When Bi₂Pd₂TeSe (P2₁, #4) is calculated with SCAN (remark: doubtful: it includes the strain energy of another functional's geometry), the energy relative to the composition-weighted average of PdBiSe and PdBiTe in their P213 forms is 9.260 meV atom⁻¹.